With r²SCAN, we obtain for the (001) surface of YNiGe3 (Cmmm) (ending in YGe over NiGe2 and, on the other side, ending in NiGe2 over YGe) an average surface energy of 1.41 J/m² and a mean tensile surface stress τ (in-plane average) of 1.6 N/m.
Calculations on the (111) surface of In4SbAs3 (P-43m) (ending in 3 In over In and, on the other side, ending in SbAs3 over In) with r2SCAN+rVV10 yield an average surface energy of 0.91 J/m² and a mean tensile surface stress τ (in-plane average) of 0.4 N/m.
With r²SCAN, we obtain for a (100)-oriented cubic HoTl3 surface (Pm-3m, cubic) (top layer HoTl, then 2 Tl and, on the other side, top layer 2 Tl, then HoTl) an average surface energy of 0.69 J/m² and a mean tensile surface stress τ (in-plane average) of 1.7 N/m.
With r²SCAN, we obtain for a (10-11)-oriented rhombohedral Y8SiAs4S3 surface (R-3m, rhombohedral) (top layer half a plane of Y, then SiAs2S and, on the other side, top layer half a plane of Y, then As2S2) an average surface energy of 1.69 J/m² and a mean tensile surface stress τ (in-plane average) of -0.4 N/m.
With r²SCAN, we obtain for a (110)-oriented stannite-type copper zinc tin sulphide surface (top layer ZnSnS2, then Cu2S2 and, on the other side, top layer Cu2S2, then ZnSnS2) an average surface energy of 0.55 J/m² and a mean tensile surface stress τ (in-plane average) of 0.5 N/m.
With r²SCAN, we obtain for a (20-1)-oriented monoclinic Y2Sc4Al3C3 surface (C2/c, monoclinic) (top layer Sc, then C and Sc and, on the other side, top layer Sc, then C and Y) an average surface energy of 1.53 J/m² and a mean tensile surface stress τ (in-plane average) of 0.5 N/m.
Calculations on a (111)-oriented Heusler Ru2FeSn surface (top layer half a plane of Ru, then Fe and, on the other side, top layer half a plane of Ru, then Sn) with r²SCAN yield an average surface energy of 2.34 J/m² and a mean tensile surface stress τ (in-plane average) of 2.0 N/m.
Calculations on a (101)-oriented orthorhombic Ag2SnTe3 surface (Imm2, orthorhombic) (top layer 2 Ag, then Sn and, on the other side, top layer 3 Te, then Sn) with r2SCAN+rVV10 yield an average surface energy of 0.40 J/m² and a mean tensile surface stress τ (in-plane average) of 0.3 N/m.
Calculations on the (10-11) surface of Ca2RhZn3 (R-3m) (ending in Zn over Ca and, on the other side, ending in Ca over RhZn2) with r²SCAN yield an average surface energy of 0.87 J/m² and a mean tensile surface stress τ (in-plane average) of 2.0 N/m.
With r²SCAN, we obtain for a (110)-oriented cubic MnCoSb surface (Fm-3m, cubic) (top layer MnCoSb, then MnCoSb) an average surface energy of 1.32 J/m² and a mean tensile surface stress τ (in-plane average) of 0.7 N/m.
With r²SCAN, we obtain for a (001)-oriented orthorhombic Mn3NiIr4 surface (Pmmm, orthorhombic) (top layer MnIr, then MnIr and NiIr and, on the other side, top layer MnIr, then NiIr) an average surface energy of 2.85 J/m² and a mean tensile surface stress τ (in-plane average) of 1.9 N/m.
Calculations on a (001)-oriented tetragonal CaIrZn3 surface (P4/nmm, tetragonal) (top layer Zn, then 2 Ca and Ir and, on the other side, top layer Zn, then Ir) with r²SCAN yield an average surface energy of 1.31 J/m² and a mean tensile surface stress τ (in-plane average) of 0.7 N/m.
Calculations on a (10-14)-oriented rhombohedral CrV3(PO4)6 surface (R3, rhombohedral) (top layer half a plane of O, then O, O, O, half a plane of P, O, half a plane of O and 2 P and, on the other side, top layer half a plane of O, then O, O, O, half a plane of P, O, half a plane of O and P2O) with r2SCAN+U yield an average surface energy of 1.04 J/m² and a mean tensile surface stress τ (in-plane average) of 0.9 N/m.
With r²SCAN, we obtain for a (11-20)-oriented hexagonal Sc6IrTe2 surface (P-62m, hexagonal) (top layer Sc, then 2 Sc and IrTe2 and, on the other side, top layer Sc, then 2 Sc) an average surface energy of 0.92 J/m² and a mean tensile surface stress τ (in-plane average) of 0.0 N/m.
Calculations on a (111)-oriented cubic ErCu4Au surface (F-43m, cubic) (top layer Au, then Cu and, on the other side, top layer 3 Cu, then Er) with r²SCAN yield an average surface energy of 1.55 J/m² and a mean tensile surface stress τ (in-plane average) of 0.8 N/m.
With r²SCAN, we obtain for a (10-11)-oriented hexagonal EuAg5 surface (P6/mmm, hexagonal) (top layer EuAg2, then Ag and, on the other side, top layer Ag, then Ag and Ag) an average surface energy of 0.92 J/m² and a mean tensile surface stress τ (in-plane average) of 0.7 N/m.